First-principles data

We ran DFT (r2SCAN) on a Zn atom (with a share of the trapped electrons; neighbours O at 2.08, 2.08, 2.08 and 2.30 Å; nearest metal Zn at 2.53 Å; 1.79 Å from the defect) at an O vacancy holding one H (charge -1; as H on metal; the missing O was bonded to 3 In and 1 Zn; nearest metals Zn at 1.5 Å, Zn at 1.7 Å, Zn at 1.8 Å, Zn at 2.4 Å and Zn at 3.2 Å) in InGaZnO4 in the amorphous state (remark: a learned potential made the glass; metals trap two of the electrons, and in HSE06 such forms are almost never as stable as charge +1; includes a lasting rearrangement of the glass) and found that its change in s-orbital occupation in the atomic sphere relative to the same atom in the defect-free structure is 0.07.